Calculated properties

harmonic transition-state theory on r²SCAN+rVV10//rev-vdW-DF2 run on reaction Ir(cod)* + O* → Ir(cyclo[CCH2CH2CHCHCH2CH2CH])* + OH* on Ir(100), cod: 1,5-cyclooctadiene (remark: the same calculation in rev-vdW-DF2 missed its lab check on barriers) finished: log10 of the forward rate constant in s⁻¹ at 200 °C, per site at unit coverages = 6.2, log10 of the forward rate constant in s⁻¹ at 300 °C, per site at unit coverages = 7.3, log10 of the forward rate constant in s⁻¹ at 400 °C, per site at unit coverages = 8.0, log₁₀(k_−1/s⁻¹), reverse step, per site with θ = 1 for each reacting adsorbate, T = 300 °C = 3.5
harmonic transition-state theory on RPBE//rev-vdW-DF2 run on the reaction Rh(EtCp)(cod)* → Rh(EtCp)* + cod* on Rh(111) precovered with 5.7 CO per nm², 1.57 nm² cell, cod: 1,5-cyclooctadiene (remark: the barrier may be too high, as the path starts above the reactants' lowest state; DFT didn't follow the whole path; may be too fast, as any rise to the separated fragments isn't counted) finished: base-10 logarithm of the forward reaction rate constant in s⁻¹ at 200 °C = -12.3, base-10 logarithm of the forward reaction rate constant in s⁻¹ at 300 °C = -7.9, base-10 logarithm of the forward reaction rate constant in s⁻¹ at 400 °C = -4.8
harmonic transition-state theory on optB88-vdW//rev-vdW-DF2 run on elementary step MoF5(ads) + H(ads) → MoF4(ads) + HF(ads) on Si-terminated Mo3Si(110) at a precoverage of 14.8 H nm⁻², cell cross-section 1.35 nm^2 (remark: the same calculation in rev-vdW-DF2 missed its lab check on clean surfaces' barriers; the layer rearranges into a higher form than its reference, and a lower one may exist; it may split as it lands; only an estimate, as no saddle converged; may be too fast, as any rise to the separated fragments isn't counted) finished: log10 of the forward rate constant in s⁻¹ at 200 °C, per site at unit coverages = -8.0, log10 of the forward rate constant in s⁻¹ at 300 °C, per site at unit coverages = -4.1, log10 of the forward rate constant in s⁻¹ at 400 °C, per site at unit coverages = -1.3
harmonic transition-state theory on RPBE//rev-vdW-DF2 run on reaction Hf(HCl)CpNCl* → HfCpNCl* + HCl* on Hf/N-terminated HfN(100) (remark: an earlier saddle may be higher; a reactant or product has no intact minimum) finished: base-10 logarithm of the forward reaction rate constant in s⁻¹ at 200 °C = 13.0, base-10 logarithm of the forward reaction rate constant in s⁻¹ at 300 °C = 13.1, base-10 logarithm of the forward reaction rate constant in s⁻¹ at 400 °C = 13.1
harmonic transition-state theory on rev-vdW-DF2 run on reaction Mo(N(CH3)2)4* → Mo(CH3NCH2)(N(CH3)2)3* + H* on Si-terminated tetragonal MoSi2(112) precovered with 4.8 I per nm², cell cross-section 1.65 nm^2 (remark: this method missed its lab check on clean surfaces' barriers; includes a transfer of charge that depends on the cell, and is probably overstated; the layer rearranges into a higher form than its reference, and a lower one may exist; may be too fast, as any rise to the separated fragments isn't counted) finished: base-10 logarithm of the forward reaction rate constant in s⁻¹ at 200 °C = 0.2, base-10 logarithm of the forward reaction rate constant in s⁻¹ at 300 °C = 2.3, base-10 logarithm of the forward reaction rate constant in s⁻¹ at 400 °C = 3.9
harmonic transition-state theory on RPBE//rev-vdW-DF2 run on surface reaction CH3OH_ads → CH2OH_ads + H_ads on Ru(0001) with 11.8 × 10¹⁴ cm⁻² of preadsorbed O, cell cross-section 1.02 nm^2 (remark: the barrier may be too high, as the path starts above the reactants' lowest state) finished: base-10 logarithm of the forward reaction rate constant in s⁻¹ at 200 °C = 0.1, base-10 logarithm of the forward reaction rate constant in s⁻¹ at 300 °C = 2.4, base-10 logarithm of the forward reaction rate constant in s⁻¹ at 400 °C = 4.0, log₁₀(k_−1/s⁻¹), reverse step, per site with θ = 1 for each reacting adsorbate, T = 300 °C = 8.5, log10 of the reactive sticking probability at 300 °C, assuming no blocking by the layer = -14.9
harmonic transition-state theory on optB88-vdW//rev-vdW-DF2 run on cyclo[C(CH2)CHCHCHCH]* → cyclo[C(CH2)CCHCHCH]* + H* step on D0₂₃-ZrAl3(110) (Al termination) (remark: the same calculation in rev-vdW-DF2 missed its lab check on barriers) finished: base-10 logarithm of the forward reaction rate constant in s⁻¹ at 200 °C = -0.1, base-10 logarithm of the forward reaction rate constant in s⁻¹ at 300 °C = 2.1, base-10 logarithm of the forward reaction rate constant in s⁻¹ at 400 °C = 3.6, log₁₀(k_−1/s⁻¹), reverse step, per site with θ = 1 for each reacting adsorbate, T = 300 °C = 4.4, log10 γ at 300 °C, γ = reaction probability per gas-surface collision = 0.0
harmonic transition-state theory on r²SCAN+rVV10//rev-vdW-DF2 run on surface reaction HCOOH_ads → HCOO_ads + H_ads on Mo(321) with 3.0 × 10¹⁴ cm⁻² of preadsorbed (CH3)3CN, cell cross-section 1.67 nm^2 (remark: the same calculation in rev-vdW-DF2 missed its lab check on clean surfaces' barriers; the layer rearranges into a lower form than its reference; the layer has a lower arrangement that the search missed; counts from the reactant's rearranged layer; the search may have missed a lower arrangement of the layer) finished: base-10 logarithm of the forward reaction rate constant in s⁻¹ at 200 °C = 10.3, base-10 logarithm of the forward reaction rate constant in s⁻¹ at 300 °C = 10.8, base-10 logarithm of the forward reaction rate constant in s⁻¹ at 400 °C = 11.2
harmonic transition-state theory on RPBE//rev-vdW-DF2 run on reaction Al(C2H5)3* → Al(C2H5)2* + C2H5* on Al-terminated RuAl(100) precovered with 1.9 chd per nm², 1.61 nm² cell, chd: 1,3-cyclohexadiene (remark: the barrier may be too high, as the path starts above the reactants' lowest state; may be too fast, as any rise to the separated fragments isn't counted; the reactant is unbound in this method, so this means little) finished: base-10 logarithm of the forward reaction rate constant in s⁻¹ at 200 °C = 7.6, base-10 logarithm of the forward reaction rate constant in s⁻¹ at 300 °C = 8.7, base-10 logarithm of the forward reaction rate constant in s⁻¹ at 400 °C = 9.5
harmonic transition-state theory on r²SCAN+rVV10//rev-vdW-DF2 run on the reaction CH2NH* → CH2* + NH* on Al/Cu-terminated η2-CuAl(001) (axes b < c < a) (remark: the same calculation in rev-vdW-DF2 missed its lab check on barriers) finished: base-10 logarithm of the forward reaction rate constant in s⁻¹ at 200 °C = -4.2, base-10 logarithm of the forward reaction rate constant in s⁻¹ at 300 °C = -1.0, base-10 logarithm of the forward reaction rate constant in s⁻¹ at 400 °C = 1.3, log₁₀(k_−1/s⁻¹), reverse step, per site with θ = 1 for each reacting adsorbate, T = 300 °C = -0.7, log10 γ at 300 °C, γ = reaction probability per gas-surface collision = -0.3
harmonic transition-state theory on r²SCAN+rVV10//rev-vdW-DF2 run on cyclo[C(CHCH3)CHCHCHCH]* → cyclo[C(CHCH2)CHCHCHCH]* + H* on the Ni/Si-terminated NiSi(010) surface (axes b < a < c) (remark: the same calculation in rev-vdW-DF2 missed its lab check on barriers) finished: base-10 logarithm of the forward reaction rate constant in s⁻¹ at 200 °C = -0.6, base-10 logarithm of the forward reaction rate constant in s⁻¹ at 300 °C = 1.8, base-10 logarithm of the forward reaction rate constant in s⁻¹ at 400 °C = 3.4, log₁₀(k_−1/s⁻¹), reverse step, per site with θ = 1 for each reacting adsorbate, T = 300 °C = 0.7, log10 γ at 300 °C, γ = reaction probability per gas-surface collision = 0.0
harmonic transition-state theory on optB88-vdW//rev-vdW-DF2 run on Al(CH3CH(CH2)CH3)F2(ad) dissociation to AlF2(ad) + CH3CH(CH2)CH3(ad) over Ni2Al3(10-11) (Al termination) (remark: the same calculation in rev-vdW-DF2 missed its lab check on barriers) finished: base-10 logarithm of the forward reaction rate constant in s⁻¹ at 200 °C = 5.5, base-10 logarithm of the forward reaction rate constant in s⁻¹ at 300 °C = 6.7, base-10 logarithm of the forward reaction rate constant in s⁻¹ at 400 °C = 7.6, log₁₀(k_−1/s⁻¹), reverse step, per site with θ = 1 for each reacting adsorbate, T = 300 °C = 8.6, log10 γ at 300 °C, γ = reaction probability per gas-surface collision = 0.0
harmonic transition-state theory on r²SCAN+rVV10//rev-vdW-DF2 run on the reaction Si(CH3)(CHCH2)* → SiCHCH2* + CH3* on Al/Cu-terminated θ-CuAl2(101) (remark: the same calculation in rev-vdW-DF2 missed its lab check on barriers; the surface itself rearranges) finished: base-10 logarithm of the forward reaction rate constant in s⁻¹ at 200 °C = -0.9, base-10 logarithm of the forward reaction rate constant in s⁻¹ at 300 °C = 1.5, base-10 logarithm of the forward reaction rate constant in s⁻¹ at 400 °C = 3.2